Simulation summary

* trigonal SrAgCu₂Sb₂ [#164]: HSE (remark: doubtful: it includes the strain energy of another functional's geometry) formation energy from the elements -0.39 eV per atom
* tetragonal Ti₂MoAu [#123]: BLYP (remark: doubtful: it includes the strain energy of another functional's geometry) formation energy from the elements -0.35 eV per atom
* monoclinic Mn₂Co₈Al₅In [#10]: SevenNet-0 (machine-learned potential) formation energy from the elements -0.38 eV per atom
* Na3PS4 [Pmn21]: AM05 formation energy from the elements -0.86 eV per atom
* Ba6PtAs2 [C2/m]: HSE (remark: doubtful: it includes the strain energy of another functional's geometry) formation energy from the elements -0.91 eV per atom
* monoclinic AlIn₂GaSe₂S₂ [#8]: r2SCAN+D3(BJ) formation energy from the elements -0.73 eV per atom
* tetragonal CrAl₈ [#139]: HSE (remark: doubtful: it includes the strain energy of another functional's geometry) formation energy from the elements -0.02 eV per atom
* monoclinic SnPt₂S₂Se₄ [#12]: TM (remark: doubtful: it includes the strain energy of another functional's geometry) formation energy from the elements -0.44 eV per atom